Computed values

orthorhombic Sc3As2S (Immm, orthorhombic), (010) face, 8.0 Å film / PBEsol / density of electronic states g(E) within roughly 0.2 eV on either side of the Fermi level 0.283 states/eV per atom
monoclinic Rh3Pt7 intermetallic (C2/m, monoclinic), (100) face, 13.7 Å film / r2SCAN / density of electronic states g(E) within roughly 0.2 eV on either side of the Fermi level 1.749 states/eV per atom
hexagonal Mg3La intermetallic (P6_3/mmc, hexagonal) / PBEsol / density of electronic states g(E) within roughly 0.2 eV on either side of the Fermi level 0.919 states/eV per atom
Pd4Cu5 (Immm), (010) surface, 8.0 Å film / HISS / density of electronic states g(E) within roughly 0.2 eV on either side of the Fermi level 0.325 states/eV per atom
tetragonal Co8In intermetallic (I4/mmm, tetragonal), (001) face, 7.1 Å film / HSE06 (remark: doubtful: the cells may be in different spin or electronic states, so their differences needn't come from the stated change) / density of electronic states g(E) within roughly 0.2 eV on either side of the Fermi level 0.241 states/eV per atom / spin polarization near E_F 22.53 % / maximum local spin moment 2.022 μ_B
Au8Al (I4/mmm), (101) surface, 3.6 Å film / HSE06 (remark: doubtful) / density of electronic states g(E) within roughly 0.2 eV on either side of the Fermi level 0.360 states/eV per atom
tetragonal CaMgPt2Al intermetallic (I-4m2, tetragonal) / v2-sregTM / density of electronic states g(E) within roughly 0.2 eV on either side of the Fermi level 0.405 states/eV per atom
Y4ScS4 (I4/m), (101) surface, 9.1 Å film / PBEsol / density of electronic states g(E) within roughly 0.2 eV on either side of the Fermi level 0.741 states/eV per atom
rhombohedral FeCo4 intermetallic (R-3m, rhombohedral) / r2SCAN / density of electronic states g(E) within roughly 0.2 eV on either side of the Fermi level 0.720 states/eV per atom / spin polarization near E_F -65.45 % / maximum local spin moment 2.866 μ_B
hexagonal TiCoGe (titanium cobalt germanide) (P6_3mc, hexagonal), (10-10) face, 13.7 Å film / PBEsol / density of electronic states g(E) within roughly 0.2 eV on either side of the Fermi level 1.062 states/eV per atom
HfTiNbSn (P4mm) / HSE06 / density of electronic states g(E) within roughly 0.2 eV on either side of the Fermi level 0.470 states/eV per atom / average v_F 5.011 10⁵ m/s
CaTcF6 (Fm-3m) / PBEsol / density of electronic states g(E) within roughly 0.2 eV on either side of the Fermi level 1.880 states/eV per atom / G_VRH 23.60 GPa / isotropic Young's modulus in the Voigt–Reuss–Hill (VRH) scheme 62.80 GPa / second-order elastic constant C11 160.9 GPa / second-order elastic constant C12 12.26 GPa / second-order elastic constant C44 8.11 GPa
NiFe intermetallic, (110) surface slab, about 10 Å thick ({110} on the underlying cubic axes), with Mn for the outermost Fe / HSE12s / density of electronic states g(E) within roughly 0.2 eV on either side of the Fermi level 0.227 states/eV per atom / spin polarization near E_F 9.21 % / maximum local spin moment 4.386 μ_B
rhombohedral Zr6Ti12O (zirconium titanium oxide) (R-3m, rhombohedral), (11-20) face, 9.0 Å film / GAM / density of electronic states g(E) within roughly 0.2 eV on either side of the Fermi level 1.244 states/eV per atom
La2AgIn3 (P3m1), (11-20) surface, 9.8 Å film / r2SCAN / density of electronic states g(E) within roughly 0.2 eV on either side of the Fermi level 0.723 states/eV per atom
orthorhombic MgSc2In intermetallic (Pmmm, orthorhombic), (110) face, 7.7 Å film / HSE06 / density of electronic states g(E) within roughly 0.2 eV on either side of the Fermi level 0.814 states/eV per atom